crystal & symmetry & case & theory & result \\
\hline
Ti$_{3}$TaC$_{2}$N$_{2}$ & No. 166 & ε$_{biax}$ = +2.25% in the (10$\bar{1}$0) plane & PET-OMAD-S (machine-learned potential) & volume 10.2 Å³ per atom \\
monoclinic Cu$_{2}$SiS$_{3}$ & No. 9 & ε$_{biax}$ = -1.5% in the (001) plane & r2SCAN & hole mass (harmonic mean over directions) 0.676 m_e; energy relative to the unstrained cell 4.480 meV/atom; mean in-plane stress, positive in tension -2.791 GPa \\
YCo2NiGa4 & R-3m & -0.5% uniaxial strain along [0001] & r2SCAN & calculated band gap 0.00 eV \\
Na$_{2}$MoF$_{6}$ & No. 162 & (10$\bar{1}$0) plane strained biaxially by +1.5%, remaining dimensions unchanged & PBEsol & calculated band gap 0.00 eV \\
ordered Cd$_{0.625}$Mg$_{0.375}$S$_{0.875}$Te$_{0.125}$ & No. 8 & - & PET-OMat-S (machine-learned potential) & energy of formation -0.88 eV per atom \\
CoPtAs & P4/nmm & on the lattice of CoNiAs & PBEsol+SOC & density of states within about 0.2 eV of the Fermi level 0.267 states/eV per atom \\
Sc3Mn2Pd & P4/mmm & - & PBEsol & net moment 0.57 μB per atom \\
ordered Ga$_{0.5}$Al$_{1.5}$BN$_{3}$ & No. 156 & P = 10 GPa & GLLB-SC & mean electron mass 0.43 electron masses \\